Computed values

## OH- and NH-terminated β-Si$_{3}$N$_{4}$(0001) (6.0 OH/nm², 6.0 NH/nm²), reaction N-H* + Ru(EtCp)(NC4H4) → N-Ru(EtCp)* + pyrrole (Ru(EtCp)(NC4H4) = (ethylcyclopentadienyl)(pyrrolyl)ruthenium), 1.50 nm² periodic slab, gas held at 10 Pa
transition-state theory on HSE06-D3(BJ)//r²SCAN+rVV10 results
remark: r2SCAN+rVV10 missed its lab check on sticking probabilities; a higher saddle may lie on the way; other bonds change too; the saddle may be that of another motion; the slab has a lower form; with estimated vibrations
log10 of the site-normalised net rate (s⁻¹) at 150 °C, parallel reactions not considered: -8.7
log10 of the site-normalised net rate (s⁻¹) at 250 °C, parallel reactions not considered: -6.3
log10 of the site-normalised net rate (s⁻¹) at 350 °C, parallel reactions not considered: -4.7
log10 of the site-normalised net rate (s⁻¹) at 450 °C, parallel reactions not considered: -3.8

## methylated a-SiO$_{2}$ (SiOCH model, 2.8 Si-CH$_{3}$/nm², 1.4 OH/nm²) after the reaction O-H* + WF$_{6}$ → O-WF$_{5}$* + HF, reaction WF5* + H2 → WHF4* + HF, 1.45 nm² periodic slab, gas held at 10 Pa
transition-state theory on r²SCAN+rVV10 results
remark: not checked against measurements; one patch of a glass that a learned potential made; the slab may have a lower form
log10 of the site-normalised net rate (s⁻¹) at 150 °C, parallel reactions not considered: -18.4
log10 of the site-normalised net rate (s⁻¹) at 250 °C, parallel reactions not considered: -14.5
log10 of the site-normalised net rate (s⁻¹) at 350 °C, parallel reactions not considered: -11.8
log10 of the site-normalised net rate (s⁻¹) at 450 °C, parallel reactions not considered: -9.9